First-principles data

Within r2SCAN+rVV10, the reaction Mg* + 2 Cl* + 2 CH3CN(g) → Mg vacancy + MgCl2(CH3CN)2(g) at a top Mg atom (originally bonded to 5 Cl) on MgCl2(10-14) (1.56 nm² cell) (remark: not checked against measurements) is found to have an energy change of the overall reaction per etched atom of 1.40 eV. The etch reaction CuCl2(s) + 2 CH4(g) → Cu(CH3)2(g) + 2 HCl(g) of bulk CuCl2 in C2/m was studied in rev-vdW-DF2//r2SCAN+rVV10 (remark: only r2SCAN+rVV10 has a lab check's verdict), where its energy change of the overall reaction per etched atom equals 4.47 eV. The reaction Al* + 3 F* + 2 HI(g) → Al vacancy + AlFI2(g) + 2 HF(g) at a top Al atom (originally bonded to 3 F and 3 O) on fluorinated α-Al2O3(0001), with 10.2 F per nm² (in a rebuilt form of the surface, 1.37 nm² cell) was studied in rev-vdW-DF2//r2SCAN+rVV10 (remark: r2SCAN+rVV10 missed its lab check on which materials etch; the starting site has a lower form; the surface has many rebuilt forms, and lower ones may exist), where its energy change of the overall reaction per etched atom equals 4.71 eV. The reaction Cu* + Hacac(g) → Cu vacancy holding 1 H + Cu(acac)(g) at a top Cu atom (originally bonded to 1 O) on clean (111) surface of Cu₂O (1.24 nm² supercell) was studied in RPBE//r2SCAN+rVV10 (remark: r2SCAN+rVV10 missed its lab check on which materials etch; its electronic state is in doubt), where its energy change of the overall reaction per etched atom equals 1.08 eV. Within HSE06-D3(BJ)//r2SCAN+rVV10, the reaction Ga* + 3 F* + 2 CH3CN(g) → Ga vacancy + GaF3(CH3CN)2(g) at a top Ga atom (originally bonded to 3 F and 2 O) on fluorinated β-Ga₂O₃(010) with 11.6 F/nm² (1.37 nm² supercell) (remark: not checked against measurements; the surface is metastable, as it has a lower form) is found to have an energy change of the overall reaction per etched atom of 2.77 eV. Within HSE06-D3(BJ)//r2SCAN+rVV10, the etch reaction AlF3(s) + 2 HNMe2(g) → AlF(NMe2)2(g) + 2 HF(g) of bulk AlF3 in R-3c (remark: only r2SCAN+rVV10 has a lab check's verdict) is found to have an energy change of the overall reaction per etched atom of 5.02 eV. The etch reaction Cu(s) + 2 HCOOH(g) → Cu(HCOO)2(g) + H2(g) of bulk Cu crystal in Fm-3m was studied in RPBE//r2SCAN+rVV10 (remark: only r2SCAN+rVV10 has a lab check's verdict), where its energy change of the overall reaction per etched atom equals 1.58 eV. Within r2SCAN+rVV10, the reaction Ti* + 4 HCOOH(g) → Ti vacancy holding 4 H + Ti(HCOO)4(g) at a top Ti atom (originally bonded to 5 O) on bare r-TiO₂(110) (r = rutile) (1.15 nm² supercell) (remark: this method missed its lab check on which materials etch; sensitive to the slab's thickness) is found to have an energy change of the overall reaction per etched atom of -1.14 eV. Within rev-vdW-DF2//r2SCAN+rVV10, the reaction Hf* + 4 Cl* + PMe3(g) → Hf vacancy + HfCl4(PMe3)(g) at a top Hf atom (originally bonded to 4 O and 3 Cl) on surface-chlorinated monoclinic HfO₂(1̄11) (Cl coverage: 9.2 atoms/nm²) (1.31 nm² supercell) (remark: not checked against measurements; includes the strain of a crowded layer; may include a rearrangement of the surface) is found to have an energy change of the overall reaction per etched atom of -0.18 eV. The reaction Zr* + 4 F* + 2 Ga(NMe2)3(g) → Zr vacancy + ZrF2(NMe2)2(g) + 2 GaF(NMe2)2(g) at a top Zr atom (originally bonded to already come out onto the surface, 6.4 Å from its site, and has 6 F) on fluorinated monoclinic ZrO2(-111), with 18.0 F per nm² (in a rebuilt form of the surface, 1.33 nm² cell) was studied in RPBE//r2SCAN+rVV10 (remark: r2SCAN+rVV10 missed its lab check on which materials etch; the surface has many rebuilt forms, and lower ones may exist; the surface is metastable, as it has a lower form), where its energy change of the overall reaction per etched atom equals 1.56 eV. Within RPBE//r2SCAN+rVV10, the reaction Ga* + 3 F* + 2 Al(CH3)3(g) → Ga vacancy + GaF(CH3)2(g) + 2 AlF(CH3)2(g) at a top Ga atom (originally bonded to 6 F) on sixfold-coordinated site on GaF₃(011̄2) (2.01 nm² supercell) (remark: r2SCAN+rVV10 missed its lab check on which materials etch) is found to have an energy change of the overall reaction per etched atom of -0.55 eV. Within r2SCAN+rVV10, the reaction Hf* + 4 F* + THF(g) → Hf vacancy + HfF4(THF)(g) at a top Hf atom (originally bonded to 6 F) on HfF₄(100) (1.52 nm² supercell) (remark: not checked against measurements) is found to have an energy change of the overall reaction per etched atom of 2.54 eV. Within RPBE//r2SCAN+rVV10, the etch reaction ScF3(s) + HBr(g) → ScF2Br(g) + HF(g) of solid ScF₃ in Pm-3m (remark: only r2SCAN+rVV10 has a lab check's verdict) is found to have an energy change of the overall reaction per etched atom of 2.59 eV. Within ωB97M-V//r2SCAN+rVV10, the etch reaction SnF4(s) + pyridine(g) → SnF4(py)(g) (py = pyridine) of bulk SnF4 in I4/mmm (remark: only r2SCAN+rVV10 has a lab check's verdict) is found to have an energy change of the overall reaction per etched atom of 0.60 eV. The etch reaction ZnF2(s) + HNMe2(g) → ZnF(NMe2)(g) + HF(g) of bulk ZnF2 in P42/mnm was studied in rev-vdW-DF2//r2SCAN+rVV10 (remark: only r2SCAN+rVV10 has a lab check's verdict), where its energy change of the overall reaction per etched atom equals 2.69 eV. The etch reaction NiCl2(s) + 2 THF(g) → NiCl2(THF)2(g) of solid NiCl₂ in R-3m was studied in HSE06-D3(BJ)//r2SCAN+rVV10 (remark: only r2SCAN+rVV10 has a lab check's verdict), where its energy change of the overall reaction per etched atom equals 0.69 eV.